Compound & Space group & Case & Theory & Density of states within about 0.4 eV of the Fermi level [states/eV per atom] \\
\hline
Y$_{3}$ScCu$_{4}$ intermetallic & Im-3m, No. 229 & neutral Sc-site vacancy, 32-atom host supercell & r2SCAN & 0.677 \\